(2×1)-reconstructed Si(100) carrying one H on every dimer atom, etch step (*Si)2(*SiH)GeF + HF(g) → (*Si)2GeF2 + *SiH2 (HF breaking the Ge-Si dimer bond; Ge in place of the reacting Si atom), 1.18 nm² cell | transition-state theory on r²SCAN+rVV10 (remark: this method missed its lab check on barriers) | log10 of the rate of passing over the activation barrier in s⁻¹ per available site, gas reactant at 1 Torr, 25 °C: -14.3 | log10 of the rate of passing over the activation barrier in s⁻¹ per available site, gas reactant at 1 Torr, 250 °C: -6.8 | log10 of the rate of passing over the activation barrier in s⁻¹ per available site, gas reactant at 1 Torr, 600 °C: -2.7 | log10 of the rate constant (s⁻¹) from the adsorbed state at 25 °C: -12.0 | log10 of the rate constant (s⁻¹) from the adsorbed state at 250 °C: -1.4 | log10 of the rate constant (s⁻¹) from the adsorbed state at 600 °C: 4.2
geminal-silanol-terminated α-quartz SiO₂(0001) (9.7 OH nm⁻²), etch step (*O)Si(OH)3 + H3PO4(g) → *OH + Si(OH)3(OPO(OH)2)(g) (H3PO4 breaking the last Si-O back bond; once the site has reacted with 1 H2O), 1.44 nm² cell | transition-state theory on RPBE//r²SCAN+rVV10 (remark: r2SCAN+rVV10 missed its lab check on barriers; a barrierless path may exist; a higher saddle may lie on the way; the products lie above the transition state) | log₁₀[r(1 Torr, 250 °C)/s⁻¹] for reaction from the gas phase (r per free site): -22.6 | log₁₀[r(1 Torr, 600 °C)/s⁻¹] for reaction from the gas phase (r per free site): -14.4 | log10 of the rate constant in s⁻¹ for reaction from the adsorbed state at 25 °C: -30.8 | log10 of the rate constant in s⁻¹ for reaction from the adsorbed state at 250 °C: -13.0 | log10 of the rate constant in s⁻¹ for reaction from the adsorbed state at 600 °C: -3.6